excess hole in strained corundum-type Ga₂O₃ (ε = +0.7%, 0%) by PBEsol with a tuned U => energy gain upon self-trapping 0.597 eV, migration barrier 0.406 eV, optical ionisation energy 2.27 eV
excess hole in strained corundum-type Al₂O₃ (ε = 0%, −1.2%) by HSE with exact exchange tuned to Koopmans' condition for each design => energy gain upon self-trapping 0.683 eV, migration barrier 0.122 eV, optical ionisation energy 2.51 eV, residual energy after hole removal 0.000 eV